Calculated properties

## ZrTa3N6 (P21/m)
r2SCAN results
bandwidth of hyperbolic dispersion: 0.00 eV
C*ab: 7
lightness index L*: 63
a*: -1
CIE b*: -7
minimum plasma energy over polarizations: 1.30 eV

## Y3InSe6 (Cmc21)
r2SCAN with independent particles and HSE06's gap results
variation of the optical absorption onset with polarisation: 0.18 eV
ion-clamped dielectric constant within the independent-particle approximation (IPA): 6.91
theoretical maximum solar cell efficiency for a film 500 nm thick: 8.6 %
α at λ = 589 nm: 0.00 per μm

## RaNiS2 (Cmcm)
r2SCAN+U results
B0: 46 GPa

## Y2ZrN3 (Immm)
r2SCAN results
r2SCAN London penetration depth λL in the clean limit, including any SOC correction: 45 nm
coherence length ξ of the defect-free superconductor from r2SCAN, with any correction for spin-orbit interaction: 887 nm
λ × mean-squared phonon energy from r2SCAN (SOC correction included, if any): 761 meV²
α²F-weighted log-average phonon energy from r2SCAN, including any correction for SOC: 35.7 meV

## Sr3Pd2As3 (Cmcm)
r2SCAN results
B0: 58 GPa

## Cs2TeS2 (Cmc21)
r2SCAN+rVV10 results
density: 4.27 g/cm³
signed distance to the hull of all other phases (positive above): -38 meV/atom
atomization energy per atom: 3.09 eV/atom

## tetragonal mercuric oxide
r2SCAN results
net magnetic moment μ: 0.0 μB/atom

## BaPbHf2O6 (R3), (01-12) surface plane
r2SCAN results
surface energy σ: 1.1 J m⁻²

## Ti6TaRh5 (Pmmm), no spin
r2SCAN results
density: 8.98 g/cm³
atomization energy per atom: 5.95 eV/atom
DOS(EF): 0.967 per eV per atom

## BaZrN2 (P4/nmm)
PBEsol, with the gap widened to HSE06's results
ion-clamped dielectric constant (Eg increased to the HSE06 value): 6.5
total (electronic + ionic) dielectric constant with the gap shifted to that of HSE06: 35.6

## NaAlSnS4 (I-4)
HSE06 results
ΔEf: -0.9 eV/atom

## ZrTi2Ni (Cmcm)
r2SCAN results
modulus of rigidity: 46 GPa
E-modulus: 123 GPa

## Zn3Sn2O7 (Cmc21)
r2SCAN results
net magnetic moment μ: 0.0 μB/atom

## strontium cerate (Pnma), (0 1 0) surface plane
r2SCAN results
surface energy σ: 0.9 J m⁻²

## NiAsO4 (I41md)
Boltzmann equation in the hybrid HSE06 results
proportion of lattice thermal conductivity due to interband phonon tunnelling at 300 K (Boltzmann transport, HSE06): 5.51 %
HSE06 mean relative line width of the phonon modes at 300 K from the Peierls-Boltzmann equation: 2.96 %

## Ba5Bi3O (I4/mcm)
r2SCAN+rVV10 results
highest magnetic moment on any atom: 0.22 μ_B
saturation magnetization: 0.00 T
E(lowest non-FM order) − E(FM): -7 meV per magnetic atom